First-principles data

## free pair of neutral ruthenium and iodine atoms, lowest-energy state found, zero impact parameter, as a function of c.m. collision energy
scalar-relativistic CCSD(T) results
remark: not checked against measurements
distance of closest approach (at 1 eV): 1.958 Å
distance of closest approach (at 3 eV): 1.879 Å
distance of closest approach (at 10 eV): 1.715 Å
distance of closest approach (at 30 eV): 1.502 Å
distance of closest approach (at 100 eV): 1.232 Å
distance of closest approach (at 300 eV): 0.974 Å

## GaN(101̄0), initially unterminated, after 4.1 N/nm² were exchanged for 3 Cl each, removal of one surface atom as GaCl3(g), in-plane supercell area: 0.99 nm2
HSE06//r2SCAN+rVV10 results
remark: not checked against measurements; a rebuilt layer, which a real surface needn't reach; an upper bound
removal energy (at the easiest site found, with any ligands taken from the surface): 1.01 eV

## clean Mo(110), N atom (in C6H18N3Ti; bonded to 2 C and Ti) of the adsorbed product of the step Ti(NMe2)4 → Ti(NMe2)3* + NMe2*, at a coverage of 0.89/nm²
RPBE ΔSCF on r2SCAN+rVV10 geometries results
remark: not checked against measurements; the product may have lower forms; the hole is probably overscreened in this small cell
core-level N 1s binding-energy shift (relative to N bonded to 2 C and Ti in gaseous Ti(NMe2)4, after adding the adsorbate-free surface's work function): -0.32 eV

## Rh(CH3CH(CH2)CH3)F adsorbed on Al/Rh-terminated RhAl(110)
RPBE//rev-vdW-DF2 results
remark: the same calculation in rev-vdW-DF2 missed its lab check
formation energy (against Rh(s), CH4(g), HF(g) and H2(g)): 3.80 eV

## antipolar Pbca ZrO₂ co-doped with 6.25% La and 3.12% Ti on the cation sublattice and charge-compensated by 1.56% vacancies on the O sublattice, relaxed lattice parameters and positions (zero stress), one Zr₂₉La₂TiO₆₃ SQS, no configurational averaging
GGA-PBEsol results
remark: not checked against measurements
energy relative to the polar Pca21 phase: -6.9 meV per formula unit

## H2 adsorbed on Ru(0001) precovered with 2.5 acac per nm², 1.59 nm² cell, acac: acetylacetonate
rev-vdW-DF2 results
remark: this method missed its lab check on clean surfaces
adsorption energy (negative if bound): -0.48 eV

## diamond cubic Si, defect pair of a substitutional tin atom and the silicon self-interstitial, charge +1, spin 1/2, about Cs symmetry, nucleus: Si with 4 Si at 2.35 to 2.38 Å, 3.06 Å from the atom with the most spin, mean of 2 alike
DD-PBE0 on HSE06 geometries results
remark: this charge is never the stable one
net spin on the atom (in its Voronoi cell): 0.021 electrons

## baddeleyite-type HfO₂, defect pair of a niobium atom occupying a hafnium lattice site and interstitial nitrogen, charge +4, C1 symmetry, local vibrational mode: the highest of 2
HSE06 at r2SCAN's lattice results
remark: its lab check passed, but had no case like this
harmonic wavenumber: 1060 cm-1

## low-density non-crystalline InGaZnO₄ (mass density 5.24 g/cm³), O atom (bonded to 1 In, 1 Ga and 1 Zn; 3.37 Å from the defect) at an O vacancy (charge +2; the missing O was bonded to 1 In, 1 Ga and 1 Zn; nearest metals Ga at 2.1 Å, In at 2.4 Å, Zn at 2.4 Å, Zn at 2.8 Å and In at 3.2 Å)
HSE06 on r2SCAN geometries results
remark: such values missed their lab check; a learned potential made the glass
quadrupole coupling C_Q of ¹⁷O: 5.43 MHz

## amorphous In-Ga-Zn-O (In:Ga:Zn = 3:1:2), O atom (bonded to 3 In; 2.70 Å from the defect) at an O vacancy holding two H (charge 0; as two H on metals; the missing O was bonded to 2 In and 1 Ga; nearest metals In at 1.8 Å, Ga at 2.1 Å, In at 2.4 Å, Ga at 3.1 Å and Zn at 3.4 Å)
r²SCAN results
remark: not checked against measurements; a learned potential made the glass; includes a lasting rearrangement of the glass; with the core hole its sign may differ
initial-state O 1s binding-energy shift (relative to its element's mean in the defect-free film): -0.23 eV
initial-state O 1s binding-energy shift (relative to the same atom without the defect): 0.24 eV

## substrate-free ZrO₂ film with a thickness of 5 cation layers, cut parallel to the (111) plane of the polar Pca21 crystal, polar axis: c, adsorbate: O as peroxide, atoms added per face per cell: 4, cell area: 46 Å²
r2SCAN+rVV10 results
remark: not checked against measurements; the k-mesh can miss a band edge
electron affinity (from the bulk band edge, polarization's positive face): 2.97 eV
electron affinity (from the bulk band edge, polarization's negative face): 4.19 eV

## amorphous Al2O3 with 7.2 F per nm², reaction MoF6 → MoF5* + F*, 1.11 nm² cell
rev-vdW-DF2//r2SCAN+rVV10 results
remark: r2SCAN+rVV10 missed its lab check on barriers; one patch of a glass that a learned potential made; the slab has a lower form
transition-state energy (relative to the separated reactants): -1.61 eV

## few-layer WS₂ with 4 layers stacked as AbA–CaC–AbA–BcB, registry given bottom first, anions in caps
r2SCAN+rVV10 results
remark: not checked against measurements
mean electrostatic potential at layer 2's atoms minus layer 1's (from the bottom): 60.3 mV
electron transfer upward from layer 1 to layer 2: -1.73 ×10¹² cm⁻²
mean electrostatic potential at layer 3's atoms minus layer 2's (from the bottom): -54.5 mV
electron transfer upward from layer 2 to layer 3: 1.71 ×10¹² cm⁻²
mean electrostatic potential at layer 4's atoms minus layer 3's (from the bottom): -60.5 mV
electron transfer upward from layer 3 to layer 4: 1.70 ×10¹² cm⁻²

## reaction 15 AlH3(N(CH3)3)(g) + 2 IrF6(g) → Ir2Al9(s) + 6 AlHF2(g) + 15 N(CH3)3(g) + 39/2 H2(g)
optB88-vdW//rev-vdW-DF2 results
remark: this method missed its lab check, putting depositions too far uphill
electronic reaction energy: -28.86 eV
reaction free energy with each gas at 1 bar (200 °C): -44.24 eV
reaction free energy with each gas at 1 bar (300 °C): -47.20 eV
reaction free energy with each gas at 1 bar (400 °C): -50.18 eV

## bare W(110), reaction Mo(MeCp)(CO)2(NO) → O* + C8H7MoNO2* (Mo(MeCp)(CO)2(NO) = dicarbonyl(methylcyclopentadienyl)(nitrosyl)molybdenum) at a full inhibitor layer of acetylacetone (enol) (bound by Hacac → C5H7O2* + ½ H2; 2.7 per nm²), 1.48 nm² cell, gas at 10 Pa
transition-state theory on r2SCAN+rVV10 results
remark: not checked against measurements; from a constrained structure, not a true saddle; the top may be a constrained point on the way into the layer; with estimated vibrations
Arrhenius activation energy of the reaction from the adsorbed state (250 °C): 0.77 eV
log10 of the prefactor of the reaction from the adsorbed state in s⁻¹ (250 °C): 9.3
log10 of the rate constant of the reaction from the adsorbed state in s⁻¹ (250 °C): 1.8
log10 of the reaction probability per collision (250 °C): -11.1

## complexation reaction [In(H₂O)₆]³⁺ + C₂H₈N₂ = [In(C₂H₈N₂)(H₂O)₄]³⁺ + 2 H₂O in water, ligand, in any protonation state: ethylenediamine
ωB97M-V/SMD//B3LYP-D4 with 12 explicit outer waters plus a DLPNO-CCSD(T) correction found without them results
remark: the same calculation in ωB97M-V/SMD missed its lab check; the method's mean absolute error on like measurements is 2.3 log units; a structure keeps a stray imaginary mode
log10 of the binding constant at 25 °C: 13.8

## sodium- and gallium-codoped wurtzite ZnO, with 8.33% and 8.33% of cation sites occupied, respectively, relaxed lattice parameters and positions (zero stress), one Zn₄₀Na₄Ga₄O₄₈ SQS, no configurational averaging
r²SCAN results
remark: not checked against measurements
longitudinal sound speed along c at open circuit: 6.15 km/s

## H/O/TiN(111) with a full O layer on the next-layer N sites and an H:O ratio of 1:3, H sitting on O, bis(cyclopentadienyl)ruthenium adsorbed, 0.93 nm² periodic slab model
RPBE//r2SCAN+rVV10 results
remark: not checked against measurements
molecular adsorption energy (negative if bound): 0.13 eV

## Mo on Al's site in a stack of amorphous Al2O3 between Mo(110) electrodes with 6.2 more O per nm², site in the amorphous Al₂O₃ film with 4 O bonds, 9.5 Å from the electrode's outermost plane at interface 2, 8.9×10¹³ cm⁻²
HSE results
remark: one site in one model
charge state at the electrode's Fermi level: 0.00 e
number of Bader electrons that the electrode gains from the defect: 0.02
length of the Mo atom's shortest bond, to O: 1.91 Å
Bader charge of the Mo atom: 1.85 e

## zinc-blende-type AlN alloyed with Cr at a cation fraction of 4.17%, relaxed lattice parameters and positions (zero stress), one Al₄₆Cr₂N₄₈ SQS, no configurational averaging
r2SCAN+rVV10 results
remark: not checked against measurements
energy relative to the wurtzite phase: 49.2 meV per formula unit

## the gas-phase dissociation VO(OH)⁻ → VO⁻ + OH
ωB97M-V//ωB97X-D3(BJ) results
remark: not checked against measurements
dissociation energy at 0 K: 4.63 eV

## Si(001)-(2×1):H, reaction H* + H* → H2(g) (recombinative desorption) at neighbouring atoms of two dimers in one row (Ge-H and Ge-H), 2.36 nm² simulation cell
r2SCAN+rVV10 results
remark: this method missed its lab check on barriers
activation barrier: 1.69 eV
reverse barrier (from the adsorbed products): 0.03 eV
overall barrier (largest rise from any state to a later one, desorption included): 1.72 eV

## the aqueous equilibrium [GeF3(OH)3]²⁻ + HF ⇌ [GeF4(OH)2]²⁻ + H2O
r2SCAN-D4/SMD//B3LYP-D4 with 12 explicit outer waters results
remark: not checked against measurements, and ωB97M-V/SMD's mean absolute error on binding constants is 1.8 log units
log10 of the equilibrium constant at 25 °C: 4.3

## gaseous Si(nPr)(OMe)3, name: trimethoxy(propyl)silane
ωB97M-V//ωB97X-D3(BJ) results
remark: not checked against measurements
vertical ionization energy: 9.94 eV
adiabatic ionization energy: 8.93 eV

## acid dissociation [Si(C₆H₆O₇)(OH)₂(H₂O)] ⇌ [Si(C₆H₆O₇)(OH)₃]⁻ + H⁺ in water, ligand, in any protonation state: citrate
ωB97M-V/SMD//B3LYP-D4 with 12 explicit outer waters results
remark: this method missed its lab check; the method's mean absolute error on like measurements is 1.6 log units
pKa at 25 °C: 5.0
standard Gibbs energy of reaction at 25 °C: 28.3 kJ/mol

## monoclinic HfO2(001) on amorphous SiO2, O atom (bonded to 1 Si at 1.61 Å and 1 Hf at 1.98 Å with an angle of 124°; 3.6 Å from the defect's centre; 0.1 Å into the amorphous SiO2 from the interface) at an O vacancy (charge -2; 1.8 Å into the monoclinic HfO2 from the interface) in a stack
r2SCAN ΔSCF on HSE06 geometries results
remark: atoms' shifts narrowly missed their lab check; one small model of the interface; includes this model's interface dipole
core-level O 1s binding-energy shift (relative to the mean line inside the monoclinic HfO2 without the defect): -0.38 eV

## wurtzite ZnO with Na on 4.17% of the cation sites and Al on 4.17% of the cation sites, stress-free, one quasi-random Zn44Na2Al2O48 cell
GGA-PBEsol results
remark: not checked against measurements
lattice constant a: 3.234 Å
lattice constant c: 5.216 Å

## single Cu adatom at a close-packed step of Ta(110)
transition-state theory on PBEsol results
remark: the same calculation in r2SCAN+rVV10 missed its lab check on barriers
rate per path of hopping along the step's foot (25 °C): 1.2e+06 s⁻¹
rate per path of hopping along the step's foot (100 °C): 2.3e+07 s⁻¹
rate per path of hopping along the step's foot (250 °C): 6.4e+08 s⁻¹
rate per path of hopping along the step's foot (400 °C): 4e+09 s⁻¹

## Hf₀.₅Zr₀.₅O₂ (polar orthorhombic Pca2₁) doped with Ba on 6.25% of the cation sublattice and charge-balanced by vacancies on 3.12% of O sites, coherently strained (111) film, -2% biaxial, disorder represented by one Hf₁₅Zr₁₅Ba₂O₆₂ quasirandom cell, single ferroelectric domain, 1-axis long, 3-axis parallel to the fluorite-referenced polarization
r2SCAN+rVV10 results
remark: not checked against measurements
piezoelectric constant d33,f of a clamped film (along its normal): -9.95 pm/V

## the reaction SiCl3* → SiCl2* + Cl* on Si/Ti-terminated C54-TiSi2(131) (axes a < b < c)
rev-vdW-DF2 results
Si-Cl distance in the transition state (breaking bond): 2.76 Å
magnitude of the transition state's imaginary frequency (rigid slab): 111 cm-1
net Bader charge on the adsorbate in the transition state: -0.90 e
zero-point correction to the forward barrier: -0.01 eV

## the reaction SiCl2CH3* → CH3* + SiCl2* on Co(0001)
RPBE//rev-vdW-DF2 results
activation barrier from the adsorbed reactant: 0.91 eV

## Ta₂AlC (P6₃/mmc), cobalt atom occupying a tantalum lattice site
PBEsol on r2SCAN geometries results
magnetic moment of Co: 0.37 μB